{"compound": "Sc2ZrCo", "space_group": "Cmcm", "method": "r2SCAN", "shear modulus μ [GPa]": 30.4, "Young's modulus [GPa]": 80.9, "Poisson's ratio ν": 0.33, "volumetric mass density [g/cc]": 4.95, "B [GPa]": 78.0, "elastic anisotropy index Aᵁ": 1.1}
{"compound": "Sr2Ag3RuO6", "space_group": "C2/m", "method": "r2SCAN", "convex hull distance ΔE_hull [meV atom⁻¹]": 38, "cohesive energy (E_coh) [eV atom⁻¹]": 4.43, "volumetric mass density [g/cc]": 5.81}
{"compound": "tetragonal CaIn2Se4", "space_group": "No. 97", "method": "r²SCAN+rVV10", "minimum In–Se interatomic distance [angstrom]": 2.60, "minimum Ca–Se interatomic distance [angstrom]": 3.23}
{"compound": "monoclinic Cs3Er2YS6", "space_group": "No. 12", "method": "r²SCAN+rVV10", "minimum Er–S interatomic distance [angstrom]": 2.74, "minimum Y–S interatomic distance [angstrom]": 2.76, "minimum Cs–S interatomic distance [angstrom]": 3.44}
{"compound": "tetragonal EuNiAl4Si2", "space_group": "No. 123", "method": "r2SCAN", "shortest Si–Si distance [angstrom]": 2.35, "minimum Ni–Al interatomic distance [angstrom]": 2.45, "minimum Eu–Si interatomic distance [angstrom]": 3.15}
{"compound": "orthorhombic Ag3Au5", "space_group": "No. 65", "method": "r2SCAN", "D(E_F) with spin-orbit interaction [per eV per atom]": 0.25}
{"compound": "orthorhombic Mg3WN4", "space_group": "No. 31", "method": "r2SCAN", "density-of-states mass of conduction electrons [m_e]": 9.0, "effective density of states in the conduction band at 300 K [cm^-3]": 6.8e+20, "ΔE to next CB [eV]": 0.00, "m_h* [m_e]": 2.2, "hole DOS effective mass [m_e]": 4.3, "N_v at 300 K [cm^-3]": 2.3e+20}
{"compound": "orthorhombic CsIn3O5", "space_group": "No. 62", "method": "r2SCAN", "electron effective mass m* [m_e]": 0.29}
{"compound": "tetragonal Ta4VMo", "space_group": "No. 123", "method": "r2SCAN", "D(E_F) with spin-orbit interaction [per eV per atom]": 1.02}
{"compound": "rhombohedral AgCu8Se6", "space_group": "No. 148", "method": "r2SCAN", "calculated band gap [eV]": 0.0}
{"compound": "Ra2PBr", "space_group": "R-3m", "method": "r²SCAN+rVV10", "calculated direct gap E_g,dir with spin-orbit coupling included [eV]": 1.31}
{"compound": "hexagonal HfPdP", "space_group": "No. 189", "method": "r2SCAN", "shear modulus μ [GPa]": 71.5, "Young's modulus [GPa]": 189, "Poisson's ratio ν": 0.32, "volumetric mass density [g/cc]": 11.1, "B [GPa]": 174, "elastic anisotropy index Aᵁ": 0.11}
{"compound": "tetragonal PdPtZn6", "space_group": "No. 123", "method": "r2SCAN", "D(E_F) with spin-orbit interaction [per eV per atom]": 0.27}
{"compound": "monoclinic C3H2F3N3S", "space_group": "No. 14", "method": "r²SCAN+rVV10", "convex hull distance ΔE_hull [meV atom⁻¹]": 232, "cohesive energy (E_coh) [eV atom⁻¹]": 4.56, "volumetric mass density [g/cc]": 1.95}
{"compound": "monoclinic Na2CeVCl8", "space_group": "No. 10", "method": "r²SCAN+U+rVV10", "convex hull distance ΔE_hull [meV atom⁻¹]": 61, "volumetric mass density [g/cc]": 2.83}
{"compound": "Ce3Au3Sb4", "space_group": "I-43d", "method": "r²SCAN+rVV10", "E_form [eV atom⁻¹]": -1.0}